Calculated properties

According to r²SCAN+rVV10, one Mo atom on free-standing monolayer 1H-MoSe2 with a vacancy of one Mo and all its six Se neighbours (at its deepest site) has a d_⊥ from the sheet mid-plane of 0.32 Å, a Mo Bader charge of 0.79 e, a Mo magnetic moment (Hirshfeld) of 0.00 μB, a total spin magnetic moment of 2 μB, a nearest-neighbor Mo–Se distance of 2.56 Å and a nearest-neighbor Mo-Mo distance of 2.64 Å.
According to r²SCAN+rVV10, free-standing defect-free H-phase WSe2 monolayer with one W adatom, at 6% biaxial tensile strain (at the transition state for crossing the sheet) has a d_⊥ from the sheet mid-plane of 1.46 Å, a W Bader charge of 0.76 e, a W magnetic moment (Hirshfeld) of 0.00 μB, a total spin magnetic moment of 0 μB, a nearest-neighbor W-W distance of 2.28 Å and a nearest-neighbor W–Se distance of 2.45 Å.
At the r²SCAN+rVV10 level, one Re atom on free-standing pristine monolayer 1T-SnS2 (at its deepest site) shows a d_⊥ from the sheet mid-plane of 0.08 Å, a Re Bader charge of 1.23 e, a Re magnetic moment (Hirshfeld) of 0.73 μB, a total spin magnetic moment of 1 μB and a nearest-neighbor Re–S distance of 2.34 Å.
At the r²SCAN+rVV10 level, one Cd atom on free-standing graphene with a hexavacancy (one ring removed) (as adsorbed) (remark: this method missed its lab check) shows a d_⊥ from the sheet mid-plane of 0.00 Å.
According to r²SCAN+rVV10, single Sn atom on S-deficient freestanding monolayer 1T-TiS2, with a closest pair of S atoms removed from the top and bottom surfaces (as adsorbed) (remark: this method missed its lab check) has a d_⊥ from the sheet mid-plane of 2.85 Å.
According to r²SCAN+rVV10, isolated Zn atom on a suspended pristine GaSe monolayer (at the transition state for crossing the sheet) has a d_⊥ from the sheet mid-plane of 3.55 Å, a Zn Bader charge of 0.29 e, a Zn magnetic moment (Hirshfeld) of 0.24 μB, a total spin magnetic moment of 0 μB, a nearest-neighbor Zn–Se distance of 2.45 Å and a nearest-neighbor Zn–Ga distance of 2.49 Å.
At the rev-vdW-DF2 level, Sb (single atom) / free-standing pristine 1L 1H-TaS2 (at the transition state for crossing the sheet) shows a d_⊥ from the sheet mid-plane of 0.87 Å, a Sb Bader charge of 0.54 e, a Sb magnetic moment (Hirshfeld) of 0.00 μB, a total spin magnetic moment of 0 μB, a nearest-neighbor Sb–S distance of 2.38 Å and a nearest-neighbor Sb–Ta distance of 2.70 Å.
At the r²SCAN+rVV10 level, single Sb atom on freestanding monolayer h-BN with a tetravacancy (one N and its three nearest neighbours missing) (as adsorbed) (remark: this method missed its lab check) shows a d_⊥ from the sheet mid-plane of 0.63 Å.
According to r²SCAN+rVV10, isolated Ta atom on free-standing monolayer 1H-MoS2 containing a tilt grain boundary of misorientation angle 21.8° made of 5- and 7-membered rings with Mo-Mo homoelemental bonds (at the preferred binding site) has a d_⊥ from the sheet mid-plane of 0.00 Å, a Ta Bader charge of 1.51 e, a Ta magnetic moment (Hirshfeld) of 0.01 μB, a total spin magnetic moment of 1 μB, a nearest-neighbor Ta–S distance of 2.50 Å and a nearest-neighbor Ta–Mo distance of 2.57 Å.
According to r²SCAN+rVV10, Ni (single atom) / free-standing pristine 1L 1H-MoS2 (as adsorbed) (remark: this method missed its lab check) has a d_⊥ from the sheet mid-plane of 2.50 Å.
According to r²SCAN+rVV10, lone niobium adatom on suspended monolayer graphene with a subnanometre one-ring pore (six C atoms removed) whose 6 edge atoms are each capped by one fluorine atom (at the transition state for crossing the sheet) has a d_⊥ from the sheet mid-plane of 1.82 Å, a Nb Bader charge of 1.27 e, a Nb magnetic moment (Hirshfeld) of 2.05 μB, a total spin magnetic moment of 3 μB, a nearest-neighbor Nb–C distance of 2.05 Å and a nearest-neighbor Nb–F distance of 2.07 Å.
At the r²SCAN+rVV10 level, one He atom on free-standing graphene with a divacancy whose 4 rim atoms are replaced by O (at the transition state for passing through) shows an absolute height relative to the sheet midplane of 0.00 Å, an off-center distance from the middle of the defect, parallel to the surface of 0.00 Å, a Bader charge q on the He atom of -0.02 e, a shortest distance between the guest He and the O atoms of the sheet of 1.95 Å, a pore dilation (average lateral displacement of the closest sheet atoms away from the guest species) of 0.06 Å and a greatest distance by which a membrane atom is displaced of 0.06 Å.
At the r²SCAN+rVV10 level, single Na atom on free-standing monolayer 1H-MoTe2 with a single Mo vacancy (as adsorbed) (remark: this method missed its lab check) shows a d_⊥ from the sheet mid-plane of 3.93 Å.
At the r²SCAN+rVV10 level, a single Cl atom on freestanding graphene with one C monovacancy (at the top of the permeation barrier) shows an absolute height relative to the sheet midplane of 0.17 Å, a Bader charge q on the Cl atom of -0.06 e, a magnetic moment in the PAW sphere of Cl of 0.04 μB, a shortest distance between the guest Cl and the C atoms of the sheet of 1.68 Å, a greatest distance by which a membrane atom is displaced of 1.33 Å and an energy cost of deforming the sheet of 2.55 eV.
According to r²SCAN+rVV10, Ga (single atom) / free-standing pristine 1L 1H-MoTe2 (as adsorbed) (remark: this method missed its lab check) has a d_⊥ from the sheet mid-plane of 3.71 Å.
At the r²SCAN+rVV10 level, single Na atom on free-standing monolayer 1H-MoS2 with a single Mo vacancy (as adsorbed) (remark: this method missed its lab check) shows a d_⊥ from the sheet mid-plane of 3.40 Å.
At the r²SCAN+rVV10 level, one Cs atom on free-standing graphene with a hexavacancy (one ring removed) (as adsorbed) (remark: this method missed its lab check) shows a d_⊥ from the sheet mid-plane of 1.68 Å.
At the r²SCAN+rVV10 level, Ir (single atom) / free-standing pristine 1L 1H-MoTe2 (at the transition state for crossing the sheet) shows a d_⊥ from the sheet mid-plane of 2.30 Å, an Ir Bader charge of -0.60 e, an Ir magnetic moment (Hirshfeld) of 0.33 μB, a total spin magnetic moment of 1 μB, a nearest-neighbor Ir–Mo distance of 2.44 Å and a nearest-neighbor Ir–Te distance of 2.45 Å.
At the r²SCAN+rVV10 level, isolated Hf atom on a suspended pristine GaSe monolayer (as adsorbed) (remark: this method missed its lab check) shows a d_⊥ from the sheet mid-plane of 4.00 Å.
At the r²SCAN+rVV10 level, one Pb adatom on freestanding monolayer h-BN with a ring vacancy of six atoms whose 6 edge atoms each bear one H (as adsorbed) (remark: this method missed its lab check) shows a d_⊥ from the sheet mid-plane of 2.62 Å.
According to r²SCAN+rVV10, one Al atom on suspended monolayer 1H-MoS2 where the two S atoms of one column are both exchanged for O (at the transition state for crossing the sheet) has a d_⊥ from the sheet mid-plane of 0.97 Å, an Al Bader charge of 2.42 e, an Al magnetic moment (Hirshfeld) of 0.09 μB, a total spin magnetic moment of 1 μB, a nearest-neighbor Al–O distance of 1.70 Å and a nearest-neighbor Al–S distance of 2.38 Å.
At the r²SCAN+rVV10 level, lone iron adatom on suspended monolayer graphene with a subnanometre one-ring pore (six C atoms removed) whose 6 edge atoms are each capped by one fluorine atom (at the transition state for crossing the sheet) shows a d_⊥ from the sheet mid-plane of 1.23 Å, a Fe Bader charge of 0.93 e, a Fe magnetic moment (Hirshfeld) of 2.34 μB, a total spin magnetic moment of 2 μB, a nearest-neighbor Fe–C distance of 1.88 Å and a nearest-neighbor Fe–F distance of 1.91 Å.
At the rev-vdW-DF2 level, one Li atom on free-standing monolayer 1H-TaS2 with one Ta vacancy (where it lands) (remark: the same calculation in r2SCAN+rVV10 missed its lab check) shows a d_⊥ from the sheet mid-plane of 2.46 Å.
According to rev-vdW-DF2, one Ta atom on free-standing pristine monolayer 1H-NbS2 (at the transition state for passing through) has a d_⊥ from the sheet mid-plane of 1.03 Å, a Ta Bader charge of 1.63 e, a Ta magnetic moment (Hirshfeld) of 0.00 μB, a total spin magnetic moment of 0 μB, a nearest-neighbor Ta–S distance of 2.25 Å and a nearest-neighbor Ta–Nb distance of 2.84 Å.
At the r²SCAN+rVV10 level, one Sb adatom on free-standing graphene with an alternating N,O rim-substituted divacancy (4 substituted sites) (at the transition state for crossing the sheet) shows a d_⊥ from the sheet mid-plane of 1.23 Å, a Sb Bader charge of 1.65 e, a Sb magnetic moment (Hirshfeld) of 0.17 μB, a total spin magnetic moment of 1 μB, a nearest-neighbor Sb–O distance of 2.04 Å and a nearest-neighbor Sb–N distance of 2.17 Å.
At the r²SCAN+rVV10 level, Ta (single atom) / free-standing pristine 1L 1H-WS2 (at the transition state for crossing the sheet) shows a d_⊥ from the sheet mid-plane of 0.60 Å, a Ta Bader charge of 1.45 e, a Ta magnetic moment (Hirshfeld) of 0.17 μB, a total spin magnetic moment of 1 μB, a nearest-neighbor Ta–S distance of 2.29 Å and a nearest-neighbor Ta–W distance of 2.54 Å.
According to r²SCAN+rVV10, lone Ta atom on a substrate-free pristine hexagonal bilayer SiO2 membrane (at the preferred binding site) has a d_⊥ from the sheet mid-plane of 2.55 Å, a Ta Bader charge of 1.46 e, a Ta magnetic moment (Hirshfeld) of 2.04 μB, a total spin magnetic moment of 3 μB, a nearest-neighbor Ta–O distance of 1.95 Å and a nearest-neighbor Ta–Si distance of 2.61 Å.
At the r²SCAN+rVV10 level, single Fe atom on free-standing monolayer 1H-MoS2 with a single Mo vacancy (at the preferred binding site) shows a d_⊥ from the sheet mid-plane of 0.00 Å, a Fe Bader charge of 0.88 e, a Fe magnetic moment (Hirshfeld) of 1.43 μB, a total spin magnetic moment of 2 μB and a nearest-neighbor Fe–S distance of 2.28 Å.
According to r²SCAN+rVV10, one Ir atom on free-standing monolayer 1H-MoS2 with two S vacancies, one in each face and as close as they can be (where it lands) (remark: this method missed its lab check) has a d_⊥ from the sheet mid-plane of 1.79 Å.
According to r²SCAN+rVV10, one Ga atom on free-standing pristine monolayer 1H-WSe2 (at the transition state for passing through) has a d_⊥ from the sheet mid-plane of 0.81 Å, a Ga Bader charge of 0.57 e, a Ga magnetic moment (Hirshfeld) of 0.07 μB, a total spin magnetic moment of 1 μB, a nearest-neighbor Ga–Se distance of 2.27 Å and a nearest-neighbor Ga–W distance of 2.45 Å.
According to r²SCAN+rVV10, single Cu atom on freestanding pristine monolayer HfSe2 in the 1T phase (as adsorbed) (remark: this method missed its lab check) has a d_⊥ from the sheet mid-plane of 1.79 Å.
According to r²SCAN+rVV10, a lone chromium (Cr) atom on free-standing monolayer hexagonal BN with a single B vacancy whose 3 surrounding atoms are O-substituted (as adsorbed) (remark: this method missed its lab check) has a d_⊥ from the sheet mid-plane of 1.92 Å.